| Compound | Symmetry | System | Functional | N(E) within ~0.2 eV of EF [states/eV per atom] |
|---|---|---|---|---|
| AlHf₂ (100) | I4/mcm | film thickness 16.9 Å | r²SCAN+rVV10+SOC | 0.833 |
| Rh₂Cr (010) | Cmcm | film thickness 6.8 Å | r²SCAN+rVV10 | 1.452 |